DFT results

compound, space group, theory, result
monoclinic Ag5 Se5 Sn1, C2/m, r²SCAN, "band centre from the Fermi level (filled shells, Se 4p) -3.24 eV"
orthorhombic Bi1 Hf1, Cmcm, r²SCAN, mean Bader charge (Hf) 1.12 e; mean Bader charge (Bi) -1.12 e